compound	functional	remark	acceptor ionization energy EA [eV]
N-doped GeO₂ (10^15.5 cm⁻³) grown at 750 °C with an anion share of 1	VASP (PBEsol)	-	0.883
Li-doped Cu₂O (10^17 cm⁻³) grown at 600 °C with an anion share of 0.65	our DFT code (r²SCAN)	-	0.145
4H-SiC sample with 10^20 aluminum impurity atoms per cubic centimeter, grown at an anion share of 1 and a temperature of 2200 °C	HSE06 with charged-cell correction	-	0.213
cubic GaN, doped with 10^18.5 cm⁻³ Mg, grown at 1000 °C with anion share 0.8 and 10^−1 bar of hydrogen, annealed at 800 °C	VASP (PBEsol with hybrid band edges)	hydrogen from H2 or its compound with the anion, whichever gives it the lower chemical potential	0.127